otherwise clean GaP(110), reaction H2(g) + CH3* → H* + CH4(g) (exchange with a surface group; the molecule's H atom bonds to the surface group's C atom, and the rest of the molecule stays on the surface) at a surface Ga atom, a neighbouring P bears H, 1.25 nm² cell by HSE06-D3(BJ)//r2SCAN+rVV10 (remark: not checked against measurements; a state may be no true minimum) → adsorption energy prior to reaction (negative values indicate binding) -0.13 eV